Simulation summary

Compound, Symmetry, Case, Theory, Result
Cs2ZnSi4, "Fddd, orthorhombic", -, DFT (r2SCAN), net magnetic moment 0.0 μB per atom
(10-1) Cd15Zn16AlPTe31 surface, "P1, triclinic", -, DFT (r2SCAN), surface energy 0.3 J/m²
(101) La3SmNi4 surface, "Pm, monoclinic", without spin polarization, DFT (r2SCAN), surface energy 0.9 J/m²
Bi2Ti2O7, "Ima2, orthorhombic", -, DFT (r2SCAN), density 7.25 g/cm³; energy above competing phases 18 meV/atom; cohesive energy 5.49 eV/atom